Computed values

At the r2SCAN+U level, Co2O3 [R-3c] shows a volume per atom of 8.5 Å³ per atom.

According to r2SCAN, Cs2ZnAlAs2Br [I-4m2] has a volume per atom of 29.9 Å³ per atom.

At the r2SCAN+rVV10 level, Cd1 Pb3 Te4 [Pm-3m, cubic] shows a volume per atom of 32.5 Å³ per atom.

At the r2SCAN level, Mo3 Re3 Tc2 Zr4 [P-6m2, hexagonal] shows a volume per atom of 17.6 Å³ per atom.